We ran r²SCAN+rVV10 on Hf2Te3 [R3m, no. 160] and found that its plasma frequency along b is 1.92 eV, its plasma frequency along c is 0.17 eV and its highest plasma frequency of any direction is 1.92 eV.